DFT results

Q: What does PET-OMAD-S (machine-learned potential) give for ScLuCsCAs in P4mm (2 + 2 superlattice)?
A: The ΔEf is -0.38 eV/atom.

Task: estimate the GGA-PBEsol result for NiCoPt₂Fe₂Mn₂ in Pc (2 + 2 superlattice).
Answer: ΔEf 0.09 eV/atom

Task: estimate the GGA-PBEsol result for ordered PtSSe₀.₅Te₀.₅ in Pm.
Answer: ΔEf -0.39 eV/atom

Q: What does PET-OMat-S (machine-learned potential) give for NiFeSeTe in P-6m2 (4 + 4 superlattice)?
A: The ΔEf is -0.07 eV/atom.

Q: What does LDA give for B₄AsPSb₂ in R3m (1 + 1 superlattice)?
A: The ΔEf is 0.19 eV/atom.

Q: What does GGA-PBEsol give for anti-Ruddlesden–Popper Ca4As2O in I4/mmm?
A: The ΔEf is -1.76 eV/atom.

Task: estimate the GGA-PBEsol result for Cd₃STeSe in Pmm2 (2 + 2 superlattice).
Answer: ΔEf -0.50 eV/atom

Q: What does GGA-PBE give for ordered ZnTe₀.₂₅Se₀.₂₅S₀.₅ in P-4m2 (2 + 2 superlattice)?
A: The ΔEf is -0.65 eV/atom.

Task: estimate the GGA-PBEsol result for PbHg₂GeO₆ in R32 (2 + 2 superlattice).
Answer: ΔEf -0.86 eV/atom

Task: estimate the optB86b-vdW result for a sheet of NbOS (remark: doubtful: it includes the strain energy of another functional's geometry).
Answer: ΔEf -1.73 eV/atom

Q: What does r²SCAN give for MoSeTe in P-6m2 (remark: doubtful: it includes the strain energy of another functional's geometry)?
A: The ΔEf is -0.49 eV/atom.

Task: estimate the LAK result for a 2D sheet of WS₂ (remark: doubtful: it includes the strain energy of another functional's geometry).
Answer: ΔEf -0.84 eV/atom

Q: What does r²SCAN+rVV10 give for SnGeSeS in Pm?
A: The ΔEf is -0.39 eV/atom.

Q: What does PET-MAD-S 1.6 (machine-learned potential) give for ordered Zn₀.₂₅Cd₀.₂₅Hg₀.₅S in Pm (3 + 3 superlattice)?
A: The ΔEf is -0.56 eV/atom.

Task: estimate the SevenNet-0 (machine-learned potential) result for CoNiGeSi in Pmm2.
Answer: ΔEf -0.33 eV/atom

Task: estimate the r²SCAN result for TlKTeCl₆ in R-3m (2 + 2 superlattice).
Answer: ΔEf -1.20 eV/atom